Q: What does r2SCAN give for KBaBi2O6 (space group Fm-3m)?
A: The density is 7.36 g/cm³, the energy above competing phases is -3 meV/atom, the cohesive energy is 4.11 eV/atom and the states at Fermi level is 0.07 per eV per atom.

Task: estimate the r2SCAN result for BaRh3Pb2 (space group P6mm) (no spin).
Answer: density 10.68 g/cm³, cohesive energy 4.31 eV/atom and states at Fermi level 0.44 per eV per atom

Task: estimate the r2SCAN result for RbOH (space group P4/nmm).
Answer: density 3.60 g/cm³, energy above competing phases 40 meV/atom and cohesive energy 3.34 eV/atom
When RbOH (P21/m) is measured, the density is 3.203 g/cm³ (284 K).

Task: estimate the r2SCAN result for Rh8B (space group Cmcm).
Answer: density 11.87 g/cm³, cohesive energy 5.59 eV/atom and states at Fermi level 1.277 per eV per atom

Task: estimate the PBE result for bismuth(III) iodide (space group R-3c).
Answer: density 5.47 g/cm³, energy above competing phases 78 meV/atom and cohesive energy 2.02 eV/atom
In experiments on BiI3 (R-3), the density is 5.88 g/cm³ (290.65 K) and the cohesive energy is 1.62 eV per atom (heats of formation).

Task: estimate the r2SCAN result for Y6NiIn2 (space group Immm).
Answer: density 5.43 g/cm³, energy above competing phases 38 meV/atom, cohesive energy 4.20 eV/atom and states at Fermi level 0.70 per eV per atom

Task: estimate the PBE result for Li2BaZnAs2 (space group C2/m) (no spin).
Answer: density 4.64 g/cm³ and cohesive energy 2.81 eV/atom

Task: estimate the r2SCAN result for UCo2P2 (space group I4/mmm).
Answer: density 9.89 g/cm³, cohesive energy 5.20 eV/atom and states at Fermi level 0.445 per eV per atom

Q: What does r²SCAN+rVV10 give for PbSnMo2S6 (space group Pc)?
A: The density is 5.54 g/cm³, the energy above competing phases is 27 meV/atom and the cohesive energy is 4.51 eV/atom.

Task: estimate the PBEsol result for ZnBe2N2 (space group R-3m).
Answer: density 4.51 g/cm³

Task: estimate the r2SCAN result for B4SeS3 (space group R-3m).
Answer: density 2.99 g/cm³, energy above competing phases 17 meV/atom and cohesive energy 4.92 eV/atom

Task: estimate the r²SCAN+U result for GaF3 (space group R-3c).
Answer: density 4.57 g/cm³
As measured, it has a density of 4.47 g/cm³ (trigonal, heated in F2 at 630 C).

Task: estimate the r2SCAN result for UPS (space group I4mm).
Answer: density 8.18 g/cm³, energy above competing phases -98 meV/atom, cohesive energy 5.44 eV/atom and states at Fermi level 0.46 per eV per atom

Task: estimate the r²SCAN+D4 result for Ge2S3I2 (space group P-3).
Answer: density 3.49 g/cm³ and energy above competing phases 4 meV/atom
Measurements on Ge2S3I2 (trigonal) find a density of 3.54 g/cm³ (calculated from X-ray cell).

Q: What does r2SCAN give for dibarium titanate (space group I4/mmm)?
A: The density is 5.99 g/cm³ and the energy above competing phases is 17 meV/atom.
Experiment gives Ba2TiO4 (P21/c) a density of 5.3 g/cm³ (pycnometric).

Q: What does r²SCAN+U give for Cr3VO6 (space group R-3)?
A: The density is 5.12 g/cm³ and the energy above competing phases is -1 meV/atom.

Task: estimate the r²SCAN+rVV10 result for AgInGeSe4 (space group I-4).
Answer: density 5.59 g/cm³, energy above competing phases -16 meV/atom and cohesive energy 3.39 eV/atom

Task: estimate the r2SCAN result for Ba7NiIn2 (space group C2) (no spin).
Answer: density 4.09 g/cm³, cohesive energy 2.51 eV/atom and states at Fermi level 1.004 per eV per atom

Task: estimate the r2SCAN result for Ni2SnSb (space group P-6m2).
Answer: density 8.74 g/cm³, energy above competing phases -9 meV/atom, cohesive energy 4.03 eV/atom and states at Fermi level 0.49 per eV per atom

Q: What does r2SCAN give for TiV2H4 (space group I4/mmm)?
A: The density is 4.86 g/cm³, the energy above competing phases is 23 meV/atom, the cohesive energy is 3.68 eV/atom and the states at Fermi level is 0.22 per eV per atom.

Q: What does PBE give for PrIr2O6 (space group P-31m)?
A: The density is 8.34 g/cm³ and the energy above competing phases is 17 meV/atom.

Task: estimate the r²SCAN+U result for iron(II) orthogermanate (space group Fd-3m).
Answer: density 5.49 g/cm³ and energy above competing phases -43 meV/atom
In the lab, it shows a density of 5.51 g/cm³ (brunogeierite, calculated from X-ray cell).

Task: estimate the r2SCAN result for CdCl2-type nickel(IV) oxide.
Answer: density 4.89 g/cm³ and cohesive energy 4.33 eV/atom

Q: What does r²SCAN+rVV10 give for Bi2SCl (space group R-3m)?
A: The density is 6.61 g/cm³, the energy above competing phases is 67 meV/atom, the cohesive energy is 2.93 eV/atom and the states at Fermi level is 0.13 per eV per atom.